crystal, symmetry, system, functional, remark, result
cubic TiSrO3, "Pm-3m, #221", Sn at the Sr position (Sn_Sr), HSE, the host's gap is unsure, trap level Et − Ev (2+/0) 2.03 eV; trap depth Ec − Et (2+/0) 1.30 eV
Ge, -, "H-O pair (H_i–O_i), at the measured lattice, charge +1, C2 symmetry, local vibrational mode: the 5th highest of 5", r²SCAN, -, mode frequency (harmonic) 304 cm^-1
α-cristobalite SiO2(101) with a single-silanol density of 4.9 nm⁻², -, "band of the O-H stretch of hydrogen-bonded OH bonded to Si (one mode per cell) at the reacting site after the step O-HfCl3* + NH3 → O-HfCl2(NH2)* + HCl (earlier: HfCl4 binds at O-H and loses Cl as HCl), simulation cell of 1.6 nm²", rev-vdW-DF2, such values missed their lab check in r2SCAN+rVV10; the product may have lower forms, harmonic normal-mode frequency 2942 cm^-1
V_O with 2 added H near the a-HfO2/a-In3GaZn2O8 interface, -, "z = 2.9 Å into amorphous In3GaZn2O8, with z = 0 at interface 1", r²SCAN, one site in one model; shallow levels aren't counted; the passivant doesn't stay bonded at the defect; includes a wider rearrangement of the stack, most stable defect charge state with the Fermi energy at the amorphous In3GaZn2O8 valence-band edge 4 e; equilibrium charge state at EF = EC in a-In3GaZn2O8 2 e
"β-Si3N4(0001) with 6.0 OH and 6.0 NH per nm², carrying the product of O-H* + MoO2Br2 → O-MoO2Br* + HBr", -, "reaction MoO2Br* + H2 → MoHO2* + HBr, supercell area of 1.50 nm²", HSE06-D3(BJ)//r2SCAN+rVV10, not checked against measurements; the reference surface relaxed to a lower form; the slab has a lower form, "activation energy from the adsorbed state 1.38 eV; transition-state energy relative to the separated reactants 1.28 eV; reaction energy with the products still adsorbed, referenced to the separated reactants 0.99 eV; energy of the separated products relative to the separated reactants 1.35 eV; reaction energy for desorption of the gaseous product 0.36 eV"
"ytterbium-doped HfO2, monoclinic P21/c polymorph, 6.25% cation-site substitution, 1.56% of O sites vacant as compensation", -, "unstressed, disorder represented by a single Hf30Yb2O63 quasirandom cell", r2SCAN+rVV10, -, mean net Bader charge of Yb 2.19 e; mean net Bader charge of Hf 2.72 e; mean net Bader charge of O -1.36 e
amorphous-phase InGaZnO4, -, "Zn atom (bonded to 3 O and 1 H; to 4 O without the defect; 1.75 Å from the defect) at interstitial H (charge -1; as H on metal; nearest metals Ga at 1.6 Å, Zn at 1.7 Å, In at 2.9 Å, Zn at 3.0 Å and Zn at 3.5 Å)", LAK on r2SCAN geometries, such values missed their lab check; a learned potential made the glass; usually not the lowest form at this charge; includes a lasting rearrangement of the glass, QCC C_Q for Zn-67 -24.8 MHz
α-Al2O3, -, "O self-interstitial (O_i), charge -2, C2 symmetry, local vibrational mode: the 2nd highest of 2, mostly of atoms other than the defect's O", r²SCAN, "its lab check passed, but had no case like this", mode frequency (harmonic) 947 cm^-1; harmonic frequency calculated in the 80-atom host supercell with one k-point 951 cm^-1; ¹⁸O-labelled mode wavenumber in the harmonic approximation (label replacing the ¹⁶O of the defect) 942 cm^-1
"loss of one H atom from adsorbed SiHBr to the surface, forming SiBr* and H*, on Si-terminated TiSi2 (C54) (111)", -, -, harmonic transition-state theory on optB88-vdW//rev-vdW-DF2, the same calculation in rev-vdW-DF2 missed its lab check on barriers, "log₁₀ of the forward rate constant kf (s⁻¹) at 200 °C 7.0; log₁₀ of the forward rate constant kf (s⁻¹) at 300 °C 8.1; log₁₀ of the forward rate constant kf (s⁻¹) at 400 °C 8.8; common logarithm of the rate constant of the back reaction in s⁻¹ per site, at 300 °C and unit coverages 9.3"
"Si(100)-(2×1) slab fully Cl-capped at the dimers, one Cl per dimer atom", -, "etch step (*Si)SiCl3 + HCl(g) → *SiH + SiCl4(g) (HCl breaking the last Si-Si back bond; once the site has reacted with 2 Cl2; Ge in place of one of the site's Si neighbours), cell area 1.18 nm²", HSE06-D3(BJ)//r2SCAN+rVV10 with a ωB97M-V cluster correction, not checked against measurements; includes the strain of a crowded layer; other bonds change too, "net reaction energy including product desorption, relative to the separated reactants -2.80 eV; reaction energy to the adsorbed products, referenced to the separated reactants, excluding desorption -3.18 eV; desorption energy of the gaseous reaction product 0.38 eV"
Ga, "Cmcm, #63", -, r²SCAN, not checked against measurements; the lattice has imaginary phonons at 295 K in one or more functionals, open Fermi surface sheets as a percentage of total Fermi surface area 97 %; fraction of the total Fermi surface area in closed electron pockets 2 %
gas-phase reaction Nb(NtBu)(OiPr)3 → Nb(NtBu)(OiPr)2 + OiPr, -, -, PBE0-D3(BJ), -, "r(Nb-O), leaving ligand, reactant geometry 1.897 Å; overall Wiberg-Mayer bond order between the leaving ligand and the rest of the complex 0.91; relaxed force constant of the bond that breaks 359 N/m; q_Bader(LG), reactant (LG = leaving group) -0.60 e; De to unrelaxed fragments 475 kJ mol⁻¹"